Calculated properties

r2SCAN gives Sn₂Ge₇Si₃ (P3m1, trigonal) (shear strain of +3% between the [11̄00] and [112̄0] directions) a strain energy of 3.137 meV per atom and a shear stress of 1.456 GPa.

PET-OMAD-S (machine-learned potential) gives InGaTe (P3m1) (-2% uniaxial strain along [0001]) a strain energy of 0.467 meV per atom and an axial stress under uniaxial loading (tensile positive) of -0.331 GPa.

r2SCAN predicts that BaPb2V6O18 (C2) (+3% shear strain between [001] and [010]) has a strain energy of 0.905 meV per atom and a shear stress of 0.641 GPa.

SevenNet-0+D3(BJ) (machine-learned potential) predicts that MgKPCl₆ (P312, trigonal) ((101̄0) in-plane biaxial strain of +3.6%, no out-of-plane cell relaxation) has a strain energy of -45.05 meV per atom and a ⟨σ_∥⟩ (tension positive) of 0.164 GPa.

r2SCAN gives magnesium germanium nitride (R3m, rhombohedral) (+0.5% uniaxial strain parallel to [0001]) a strain energy of 0.233 meV per atom and an axial stress under uniaxial loading (tensile positive) of 1.476 GPa.

PET-OMAD-S+D3(BJ) (machine-learned potential) predicts that hexagonal zinc sulfide (-1.5% uniaxial strain parallel to [11̄00]) has a strain energy of 1.253 meV per atom and an axial stress under uniaxial loading (tensile positive) of -1.419 GPa.

MACE-MPA-0 (machine-learned potential) gives YCdRbBr₅Cl (P1, triclinic) (+2% strain along [001], no Poisson relaxation) a strain energy of 0.546 meV per atom and an axial stress under uniaxial loading (tensile positive) of 0.220 GPa.

PBEsol gives LiAgNaSb (P6₃mc, hexagonal) ((0001) in-plane biaxial strain of +1%, no out-of-plane cell relaxation) a strain energy of 1.252 meV per atom and a ⟨σ_∥⟩ (tension positive) of 0.916 GPa.